Calculated properties

Mo by revPBE → bulk elastic modulus 259 GPa; vs expt.: bulk modulus 259.77 GPa (cubic, 298 K)
Zr3CN2 in C2/m, no. 12 by PET-OMat-S (machine-learned potential) → bulk elastic modulus 234 GPa
Pt4Ni2Ge3 in Amm2, no. 38 by PET-OMat-S (machine-learned potential) → bulk elastic modulus 168 GPa
Zr2NTe in P4/mmm, no. 123 by SevenNet-0 (machine-learned potential) → bulk elastic modulus 143 GPa
InGa5P6 in P3m1, no. 156 by GGA-PBEsol → bulk elastic modulus 81 GPa
MgZn4S5 in R3m, no. 160 by MACE-MPA-0+D3(BJ) (machine-learned potential) → bulk elastic modulus 73 GPa
4H-Ge in P63/mmc, no. 194, starting from the P63/mmc structure by GGA-PBE → bulk elastic modulus 60 GPa; vs expt.: Ge (diamond, Fd-3m): bulk modulus 76 GPa
HfTi2N3 in C2/m by PET-OMat-S (machine-learned potential) → bulk elastic modulus 255 GPa
CdMnSe2 in Cm, no. 8 by PET-OMat-S (machine-learned potential) → bulk elastic modulus 46 GPa
Mg4SiGe in P4/mmm, no. 123 by GGA-PBE → bulk elastic modulus 53 GPa
HfZrN2 in P-6m2, no. 187 by PET-OMAD-S (machine-learned potential) → bulk elastic modulus 236 GPa
In2AlGaS6 in P-6m2, no. 187 by SevenNet-0 (machine-learned potential) → bulk elastic modulus 72 GPa